Simulation summary

Formula & Symmetry & measured & Theory & Result \\
\hline
Al2Ta3Ti2C3 & R-3m, No. 166 & - & r2SCAN meta-GGA & volume 13.5 Å3/atom \\
AcPrN2 & Pna2_1, No. 33 & - & r2SCAN meta-GGA & formation enthalpy -1.37 eV per atom \\
Fe3Ti3C & Fd-3m, No. 227 & - & r2SCAN meta-GGA & volume 12.8 Å3/atom \\
SrBaP2Se6 & P2_1, No. 4 & - & HSE06 hybrid DFT & calculated band-gap energy 3.19 eV \\
K4TiSiP4 & I222 & - & r2SCAN meta-GGA & net spin moment 0.00 μB per atom \\
KBF4 & I-4, No. 82 & KBF4 (orthorhombic, Pnma): density 2.505 g/cm³ (298 K) & DFT (PBE) & density 2.24 g/cm3; energy relative to competing phases 30 meV atom⁻¹; energy of cohesion 4.95 eV per atom \\
Zn2Pt2K & P-3m1, No. 164 & - & r2SCAN meta-GGA & formation enthalpy -0.10 eV per atom \\
VPS3 & C2/m, No. 12 & - & HSE06+D3 & calculated minimum direct band gap 3.20 eV; density 3.23 g/cm3 \\
Ca3PbHgO6 & R-3c & - & r2SCAN meta-GGA & formation enthalpy -2.01 eV per atom \\
AcCuNb2O7 & P2/m & - & r2SCAN meta-GGA & calculated band-gap energy 1.54 eV \\
Fe3Mn3BP2 & P-62m, No. 189 & - & a learned potential, on a structure that the potential relaxed and DFT didn't & equilibrium volume V0 from ML force field relaxation only (no DFT relaxation) 10.79 Å3/atom; ΔEf with both energy and relaxation from an ML potential instead of DFT -0.453 eV per atom; ΔE_MLIP vs. competing phases (MLIP-relaxed, not DFT-relaxed) 14 meV atom⁻¹ \\
BiRhCe & Pnma, No. 62 & - & r2SCAN meta-GGA & formation enthalpy -0.83 eV per atom \\